AlCuEu (Amm2) by PBE+U => formation energy -0.20 eV/atom
AsPSeTe2 (R3m) by LDA => formation energy 0.00 eV/atom